DFT results

According to r2SCAN, Ag2Mo3O9(SeO3) [P21/c] has a Se-site V$_{zz}$ of -34.0 ×10²¹ V/m² and a quadrupole asymmetry parameter for selenium of 0.18.
According to r2SCAN, Nb$_{14}$WPd [Cmmm, orthorhombic] has an absorption cross section per particle volume (C$_{abs}$/V) for a small sphere immersed in water, 400 to 700 nm of 12 μm²/μm³ and an absorption cross section per particle volume (C$_{abs}$/V) for a small sphere immersed in water, 700 to 1350 nm of 3.4 μm²/μm³.
At the r2SCAN level, Sc5HfNi6 [Immm] shows an avg. Bader charge (Sc) of 1.49 e, an avg. Bader charge (Hf) of 1.39 e and an avg. Bader charge (Ni) of -1.48 e.
At the r2SCAN+rVV10 level, CaCuSbTe$_3$ [P2$_1$/m, monoclinic] shows a K/μ of 2.34, a v$_l$ of 3.28 km s⁻¹, a transverse sound velocity of 1.71 km s⁻¹, a v$_m$ of 1.92 km s⁻¹, a θ$_D$ of 186 K and a theoretical minimum κ$_L$ of 0.40 W m-1 K-1.